First-principles data

- gas-phase dissociation SiMe3(Me-amd)⁺ → SiMe3 + Me-amd⁺ (rearranged), Me-amd: N,N'-dimethylacetamidinato: ωB97M-V//ωB97X-D3(BJ) (remark: not checked against measurements) D(0 K) 4.94 eV
- Ru(0001), with a quarter layer of O in hcp hollows (2×2), C atom (bonded to H, C and S, and to O of the surface) of intact adsorbed thiophene, coverage 0.99 per nm²: PBEsol ΔSCF on r2SCAN+rVV10 geometries (remark: not checked against measurements; partly dissociated, with a bond stretched by over 18%; a bond of the surface opens) core-level C 1s binding-energy shift (relative to C bonded to H, C and S in gaseous thiophene, after adding the adsorbate-free surface's work function) 0.18 eV
- a-InGaZnO$_{4}$ at a low density of 5.24 g/cm³, O atom (bonded to 3 In and 1 Ga; to 3 In without the defect; 3.58 Å from the defect) at an O vacancy (charge 0; the missing O was bonded to 2 In and 1 Zn; nearest metals In at 1.6 Å, In at 1.7 Å, Zn at 2.2 Å, Ga at 3.2 Å and Zn at 3.3 Å): HSE06 on r2SCAN geometries (remark: such values missed their lab check; a learned potential made the glass) ¹⁷O quadrupole coupling C_Q (eQV_zz/h) 2.06 MHz
- hydroxylated α-Al2O3(0001), with 15.3 bridging OH per nm², C atom (bonded to 3 H and Al) of intact adsorbed AlMeCl2, coverage 0.73 per nm²: PBEsol ΔSCF on r2SCAN+rVV10 geometries (remark: its lab check passed, but had no case like this) C 1s BE (vs. E$_{vac}$ of the adsorbate-free surface, one-point calibration to experiment) 287.88 eV
- wurtzite GaN with Ca on 16.7% of the cation sites and Ti on 16.7% of the cation sites, (0001) film at +2% biaxial strain, one quasi-random Ga32Ca8Ti8N48 cell: r2SCAN+rVV10 cell volume normalized per cation site 25.25 Å³, c/a ratio 1.530, mean u parameter 0.3914, (σ$_{xx}$ + σ$_{yy}$)/2 with z along the plane normal, tensile positive 5.5 GPa
- H2O2 adsorbed on 4H-SiC(0001), with one OH on each top Si atom, coverage 1.02 per nm², intact: rev-vdW-DF2//r2SCAN+rVV10 (remark: not checked against measurements; an idealized termination) adsorption energy E$_{ads}$ (negative = exothermic) -0.51 eV
- gas-phase reaction AlH2Cp → AlH + CpH: PBE0-D3(BJ) (remark: the same calculation in ωB97M-V missed its lab check on main-group barriers; the saddle lies below the separated products; a bond opens before this saddle, over an unknown barrier) enthalpy barrier at 298 K for one step 198.4 kJ mol⁻¹, transition-state entropy relative to reactants at 298 K and 1 bar, one step -14 J/(mol K)
- dissociative attachment process e + GaBr$_{2}$I → Br + GaBrI⁻ in the gas phase: CCSD(T)//ωB97X-D3(BJ) (remark: not checked against measurements) thermodynamic threshold energy at 0 K 0.29 eV
- methylated amorphous SiO$_{2}$ as a model for SiOCH, with 2.8 Si–CH$_{3}$ nm⁻² and 1.4 OH nm⁻², octylphosphonic acid adsorbed, 2.90 nm² surface unit cell, gas-phase pressure of 10 Pa: transition-state theory on optB88-vdW//r2SCAN+rVV10 (remark: not checked against measurements; one patch of a glass that a learned potential made; the slab may have a lower form) log10(θ) at adsorption-desorption equilibrium for the intact molecule, 250 °C, reactions ignored -0.8
- monoclinic (P21/c) ZrO2 with Mg on 3.12% of the cation sites and Nb on 6.25% of the cation sites, stress-free, one quasi-random Zr29Nb2MgO64 cell: r2SCAN+rVV10 ECN of Nb 6.5, average bond length l$_{av}$ of Nb 2.046 Å, ECN of Zr 6.7, average bond length l$_{av}$ of Zr 2.139 Å, ECN of Mg 6.3, average bond length l$_{av}$ of Mg 2.163 Å
- gaseous SiMe2(OiPr), name: isopropoxodimethylsilicon: binary-encounter-Bethe (BEB) theory on Hartree-Fock orbitals with an ωB97M-V threshold (remark: not checked against measurements) total ionization cross section at an incident electron energy of 8 eV 0.210 Å², total ionization cross section at an incident electron energy of 10 eV 0.590 Å², total ionization cross section at an incident electron energy of 12 eV 0.944 Å², total ionization cross section at an incident electron energy of 15 eV 2.15 Å², total ionization cross section at an incident electron energy of 20 eV 6.12 Å², total ionization cross section at an incident electron energy of 30 eV 12.1 Å²
- amorphous SiO$_{2}$ with one OH group per six Si atoms (Si$_{36}$O$_{75}$H$_{6}$ model), reaction Si-O + HF → Si-F + H-O of one molecule with one Si-O bond, single typical site: bond length 1.62 Å, Si under attack with 4 O neighbors, departing O with 2 Si neighbors and a bond angle of 131°: r2SCAN+rVV10 (remark: this method missed its lab check on reaction energies; the glass is a bond-switching model; the attacked bond doesn't fully break) ΔG$_{rxn}$ (25 °C, each gas at 1 bar) 0.64 eV, ΔG$_{rxn}$ (400 °C, each gas at 1 bar) 1.23 eV, ΔG$_{rxn}$ (900 °C, each gas at 1 bar) 2.00 eV
- uncovered (111) face of In$_{2}$O$_{3}$ in its bixbyite form, surface In atom (bonded to 4 O, and to Cl of the adsorbate; 0.9 Å below the adsorbate-free surface's top heavy atom; one of 2 alike) beside the adsorbed product of the step MoO2Cl2 → MoO2Cl* + Cl*, adsorbate coverage of 0.56 per nm²: r2SCAN ΔSCF on r2SCAN+rVV10 geometries (remark: its lab check passed, but had no case like this; its calibration, in a metal, may not carry over; the product may have lower forms) In 3d5/2 BE (vs. E$_{vac}$ of the adsorbate-free surface, one-point calibration to experiment) 449.86 eV
- second intermediate in the aqueous cleavage of the Si-Si bond of SiH(OH)-Si on an edge of a ten-atom cage cut from silicon and capped with H, as on a (100) face (a cluster model of silicon) by F⁻, 3 further explicit waters, etchant at 1 mol/L, associative path; at this point: with the bond broken and a new group on the center: ωB97M-V/SMD//B3LYP-D4 IAO atomic charge at the Si centre 1.29 e, IAO charge on the leaving Si -0.38 e, Si–F Wiberg index for the newly created bond 0.60
- isolated Ru atom on a suspended pristine GaSe monolayer: HSE06+rVV10 on r2SCAN+rVV10 geometries (remark: the same calculation in r2SCAN+rVV10 missed its lab check) binding energy at the global-minimum site with respect to the free atom, positive if bound 4.88 eV, saddle-point energy for passing through, measured from the free-atom limit -1.15 eV
- vacancy-compensated Gd-doped Pca2₁ Hf$_{0.5}$Zr$_{0.5}$O$_{2}$, Gd on 6.25% of cation sites and vacancies on 1.56% of O sites, ε$_{biax}$ = +1%, (001) film, one Hf$_{15}$Zr$_{15}$Gd$_{2}$O$_{63}$ SQS, monodomain, axes: 1 long, 3 along P (P = 0 in fluorite): PBEsol (remark: not checked against measurements) effective thin-film piezoelectric coefficient d$_{33}$,f (substrate-clamped, along the surface normal) -4.85 pm/V
- carbon interstitial impurity at the Σ75 asymmetric boundary in bcc molybdenum ((3 -4 0)/(2 -11 10), 52.2° misorientation), site at rank 1 of 140 in descending stability according to a machine-learned interatomic potential, solute atoms per area 0.67 nm⁻²: PBEsol + Landauer transport (remark: the same calculation in r2SCAN missed its lab check on pure metals' clean boundaries) segregation-induced change in GB specific resistance 0.020 fΩ m², specific resistance (resistance × area) 0.926 fΩ m², average electron reflection coefficient, incident from the (3 -4 0) grain 53.3 %, average electron reflection coefficient, incident from the (2 -11 10) grain 52.6 %, area-normalized Landauer conductance 0.5719 ×10¹⁵ S/m²
- the aqueous oxidation of the Si-C bond of SiF3-CH3 (a cluster model of a low-k organosilicate) by peracetic acid, 3 further explicit waters, etchant at 1 mol/L, multistep oxidation: ωB97M-V/C-PCM//B3LYP-D4 (remark: this method missed its lab check; the change with temperature is unreliable; probably too high, as this functional overestimates saddles with a long O-O bond) log10 of the reaction rate per bond in 1/s from the Eyring equation at 80 °C with 1 M etchant -12.2
- the gas-phase dissociative ionization e⁻ + ZnEt(NCO) → Zn(NCO) + C2H5⁺ + 2 e⁻: ωB97M-V//ωB97X-D3(BJ) (remark: not checked against measurements) thermodynamic threshold energy at 0 K 11.08 eV
- bare MgO(100), etch step SF4(g) → F (on 1 Mg) + SF3 (on 2 Mg and 1 O) (SF4 breaking its S-F bond), 1.41 nm² cell: RPBE//r2SCAN+rVV10 (remark: not checked against measurements; the path starts from an adduct) binding energy of the reactant to the surface (negative if bound) -0.37 eV
- GaAs (F-43m) with S on 6.25% of the As sites (1.4×10²¹ cm⁻³), periodic array of neutral dopants, at the undoped r2SCAN lattice, no spin-orbit coupling: TASK on r2SCAN geometries (remark: the same calculation in HSE06 missed its lab check) calculated Δ(E$_{C}$ − E$_{V}$) of the pristine host with the same density n of jellium-compensated electrons -0.020 eV
- step in which adsorbed CH$_{3}$CH(CH$_{3}$)NC(CH$_{3}$)NC(CH$_{2}$)CH$_{3}$ and adsorbed O react to give adsorbed CH$_{3}$CH(CH$_{3}$)NC(CH$_{3}$)NC(CH$_{2}$)CH$_{2}$ and adsorbed OH on Cu(111): harmonic transition-state theory on r2SCAN+rVV10//rev-vdW-DF2 (remark: the same calculation in rev-vdW-DF2 missed its lab check on barriers) log₁₀(k$_{1}$/s⁻¹), forward step, per site with θ = 1 for each adsorbed reactant, T = 200 °C 8.8, log₁₀(k$_{1}$/s⁻¹), forward step, per site with θ = 1 for each adsorbed reactant, T = 300 °C 9.4, log₁₀(k$_{1}$/s⁻¹), forward step, per site with θ = 1 for each adsorbed reactant, T = 400 °C 9.8, lg(k$_{rev}$/s⁻¹) at 300 °C, site-normalised, unit coverages 5.9
- In-Ga-Zn oxide (amorphous, 1:3:2 metal atomic ratio), In atom (bonded to 5 O at 2.09 to 2.18 Å), no defects, quench #4: LAK on r2SCAN geometries (remark: such values missed their lab check, which had only other elements; a learned potential made the glass) indium-115 quadrupolar coupling C_Q -227 MHz
- the reaction HN(CH3)2* → N(CH3)2* + H* on Ni-terminated δ-Ni2Si(100) (axes b < a < c): r2SCAN+rVV10//rev-vdW-DF2 (remark: the same calculation in rev-vdW-DF2 missed its lab check) E$_{TS}$ − E$_{IS}$, with the adsorbed reactant as initial state 1.53 eV, E$_{a}$,app (from the gas-phase reactant) -0.17 eV